Computed values

We ran DFT-r2SCAN on the (111) surface of Cs6MgGe8 (space group Pa-3) and found that its valence band maximum below the vacuum level is 2.32 eV.

We ran DFT-r2SCAN on monazite-type bismuth(III) phosphate (1 1 0) (space group P21/c) and found that its valence band maximum below the vacuum level is 7.55 eV.

When the (110) surface of Sc2Ge2O7 (space group C2/c) is calculated with DFT-r2SCAN, the valence band maximum below the vacuum level is 7.69 eV.

When HfCs2Te3 (1 0 0) (space group Cmcm) is calculated with r2SCAN+rVV10, the valence band maximum below the vacuum level is 3.63 eV.